1. 3R-CuInO₂, shear strain of +2.4% between the [0001] and [11̄00] directions: DFT (PBEsol) strain energy per atom 0.438 meV atom⁻¹, shear stress 0.429 GPa
2. Ge₇Si₃ [R3m, rhombohedral], +2.4% (112̄0) biaxial strain, out-of-plane dimension fixed: Tersoff (force field) strain energy per atom 15.13 meV atom⁻¹, mean in-plane stress σ_∥ (positive = tensile) 4.392 GPa
3. Cd₄SSeTe₂ [R3m, rhombohedral], (0001)-plane biaxial strain: +0.5%: PET-MAD-S 1.6 (machine-learned potential) strain energy per atom 0.358 meV atom⁻¹, mean in-plane stress σ_∥ (positive = tensile) 0.371 GPa
4. MgBeGe₂P₄ [I4̄, tetragonal], (110)-plane biaxial strain: -2%: PET-OMAD-S (machine-learned potential) strain energy per atom 7.212 meV atom⁻¹, mean in-plane stress σ_∥ (positive = tensile) -2.979 GPa
5. InSbSSe2 [P3m1], +3% shear strain between [11-20] and [1-100]: PET-OMAD-S+D3(BJ) (machine-learned potential) strain energy per atom 1.962 meV atom⁻¹, shear stress 0.872 GPa
6. Sr₂GeO₄ [Ama2, orthorhombic], (010)-plane biaxial strain: -3%: DFT (r2SCAN) strain energy per atom 8.990 meV atom⁻¹, mean in-plane stress σ_∥ (positive = tensile) -3.086 GPa
7. CuScS₂ [I4̄2d, tetragonal], shear strain of +1.12% between the [001] and [110] directions: SevenNet-0 (machine-learned potential) strain energy per atom 0.188 meV atom⁻¹, shear stress 0.253 GPa
8. MnPtNi₄ [Cmmm, orthorhombic], uniaxial strain ε = -0.75% along [100]: SevenNet-l3i5 (machine-learned potential) strain energy per atom 0.281 meV atom⁻¹, tension-positive uniaxial stress -0.953 GPa